scalar-relativistic Hartree-Fock gives an isolated neutral Ar–Zr atom pair (lowest-lying state found, central collision (b = 0), energy in the centre-of-mass frame) (remark: not checked against measurements) a distance of closest approach (at 1 eV) of 2.428 Å, a distance of closest approach (at 3 eV) of 2.103 Å, a distance of closest approach (at 10 eV) of 1.751 Å, a distance of closest approach (at 30 eV) of 1.425 Å, a distance of closest approach (at 100 eV) of 1.083 Å and a distance of closest approach (at 300 eV) of 0.813 Å. scalar-relativistic r²SCAN gives an isolated neutral Ar–La atom pair (lowest-lying state found, central collision (b = 0), energy in the centre-of-mass frame) (remark: not checked against measurements) a distance of closest approach (at 300 eV) of 0.862 Å, a distance of closest approach (at 1000 eV) of 0.598 Å and a distance of closest approach (at 3000 eV) of 0.4093 Å. scalar-relativistic r²SCAN predicts that an isolated pair of neutral Ti and La atoms (lowest electronic state found, head-on collision, by centre-of-mass energy) (remark: not checked against measurements; r2SCAN's free Ti atom has a configuration that isn't the lowest in CCSD(T); r2SCAN's free La atom has a configuration that isn't the lowest in CCSD(T)) has a distance of closest approach (at 1 eV) of 1.857 Å, a distance of closest approach (at 3 eV) of 1.767 Å, a distance of closest approach (at 10 eV) of 1.601 Å, a distance of closest approach (at 30 eV) of 1.381 Å and a distance of closest approach (at 100 eV) of 1.104 Å. scalar-relativistic Hartree-Fock predicts that an isolated neutral Ne–Nb atom pair (lowest-lying state found, central collision (b = 0), energy in the centre-of-mass frame) (remark: not checked against measurements) has a distance of closest approach (at 1 eV) of 2.033 Å, a distance of closest approach (at 3 eV) of 1.765 Å, a distance of closest approach (at 10 eV) of 1.488 Å, a distance of closest approach (at 30 eV) of 1.220 Å, a distance of closest approach (at 100 eV) of 0.908 Å and a distance of closest approach (at 300 eV) of 0.681 Å. scalar-relativistic CCSD(T) predicts that an isolated neutral Nb–Cd atom pair (lowest-lying state found, central collision (b = 0), energy in the centre-of-mass frame) (remark: not checked against measurements; less sure, as one determinant describes the pair poorly) has a distance of closest approach (at 1 eV) of 2.264 Å. scalar-relativistic CCSD(T) predicts that an isolated neutral Ca–Fe atom pair (lowest-lying state found, central collision (b = 0), energy in the centre-of-mass frame) (remark: not checked against measurements) has a distance of closest approach (at 3000 eV) of 0.3331 Å. scalar-relativistic LDA gives an isolated neutral Ag–Sb atom pair (lowest-lying state found, central collision (b = 0), energy in the centre-of-mass frame) (remark: not checked against measurements) a distance of closest approach (at 1 eV) of 1.953 Å, a distance of closest approach (at 3 eV) of 1.866 Å, a distance of closest approach (at 10 eV) of 1.694 Å, a distance of closest approach (at 30 eV) of 1.482 Å, a distance of closest approach (at 100 eV) of 1.223 Å and a distance of closest approach (at 300 eV) of 0.974 Å. scalar-relativistic Hartree-Fock predicts that an isolated pair of neutral Se and Rb atoms (lowest electronic state found, head-on collision, by centre-of-mass energy) (remark: not checked against measurements) has a distance of closest approach (at 1000 eV) of 0.620 Å and a distance of closest approach (at 3000 eV) of 0.4349 Å. scalar-relativistic CCSD(T) gives an isolated pair of neutral Ar and Te atoms (lowest electronic state found, head-on collision, by centre-of-mass energy) (remark: not checked against measurements) a distance of closest approach (at 1000 eV) of 0.599 Å and a distance of closest approach (at 3000 eV) of 0.4034 Å. scalar-relativistic r²SCAN predicts that an isolated neutral Pd–Au atom pair (lowest-lying state found, central collision (b = 0), energy in the centre-of-mass frame) (remark: not checked against measurements) has a distance of closest approach (at 1000 eV) of 0.745 Å and a distance of closest approach (at 3000 eV) of 0.548 Å. scalar-relativistic Hartree-Fock predicts that an isolated pair of neutral Zr and Te atoms (lowest electronic state found, head-on collision, by centre-of-mass energy) (remark: not checked against measurements) has a distance of closest approach (at 1000 eV) of 0.706 Å and a distance of closest approach (at 3000 eV) of 0.500 Å. scalar-relativistic Hartree-Fock gives an isolated neutral Br–In atom pair (lowest-lying state found, central collision (b = 0), energy in the centre-of-mass frame) (remark: not checked against measurements) a distance of closest approach (at 1000 eV) of 0.668 Å and a distance of closest approach (at 3000 eV) of 0.4721 Å. scalar-relativistic ωB97M-V predicts that an isolated neutral Si–Cl atom pair (lowest-lying state found, central collision (b = 0), energy in the centre-of-mass frame) (remark: not checked against measurements) has a distance of closest approach (at 1000 eV) of 0.4221 Å and a distance of closest approach (at 3000 eV) of 0.2564 Å. scalar-relativistic ωB97M-V predicts that an isolated neutral V–Zr atom pair (lowest-lying state found, central collision (b = 0), energy in the centre-of-mass frame) (remark: not checked against measurements) has a distance of closest approach (at 1000 eV) of 0.577 Å and a distance of closest approach (at 3000 eV) of 0.3976 Å. scalar-relativistic MP2 gives an isolated neutral Rh–W atom pair (lowest-lying state found, central collision (b = 0), energy in the centre-of-mass frame) (remark: not checked against measurements; less sure, as one determinant describes the pair poorly) a distance of closest approach (at 300 eV) of 0.944 Å. scalar-relativistic LDA gives an isolated pair of neutral Ti and Br atoms (lowest electronic state found, head-on collision, by centre-of-mass energy) (remark: not checked against measurements) a distance of closest approach (at 1000 eV) of 0.545 Å and a distance of closest approach (at 3000 eV) of 0.3801 Å.